Computed values

- orthorhombic Mo2C: MS2 electronic DOS in a window of about ±0.4 eV centered on the Fermi energy 0.569 states/eV per atom
- (10-10)-oriented Ti2GaC MAX phase surface, 7.9 Å thick: HSEsol electron work function 3.93 eV
- (10-10)-oriented trigonal RuIr2Co2 surface (P-3m1), 4.6 Å thick: GGA-PBEsol surface energy γ 3.21 J/m²
- monoclinic PoHgSe2 (C2/m), two-dimensional crystal, 1 ML: rVV10 formation enthalpy 0.13 eV atom⁻¹
- Cu4Au4In (Cm): r2SCAN-L computed band gap Eg 0.00 eV
- monoclinic Zr2Ir3In2 (Cm): MACE-MPA-0 (machine-learned potential) volume per atom 19.2 Å³ per atom
- (100)-oriented monoclinic Nb5V surface (C2/m), 14.5 Å thick: r2SCAN+SOC electron work function 3.68 eV
- monoclinic InAl3GaBP6 (Cm): r2SCAN-L conduction-band effective mass 0.30 m0
- (100)-oriented orthorhombic AuSn surface (Pnma), 4.3 Å thick: HISS electronic DOS in a window of about ±0.2 eV centered on the Fermi energy 0.385 states/eV per atom
- orthorhombic Mn5FeGeGa (Amm2): HSE electronic DOS in a window of about ±0.4 eV centered on the Fermi energy 0.360 states/eV per atom, spin polarization P close to the Fermi level -33.45 %, highest spin magnetic moment among all atomic sites 4.245 μ_B
- RaAlO6I (P312), neutral I interstitial, 27-atom cell: PBEsol+SOC (remark: doubtful: the cell's symmetry or starting geometry may have kept it from a lower structure) net spin magnetisation per cell 0.935 μ_B, highest spin magnetic moment among all atomic sites 0.399 μ_B
- Sc2Zr2N3 (C2/m), (001) surface, 16.3 Å film: GGA-PBEsol surface energy γ 2.16 J/m²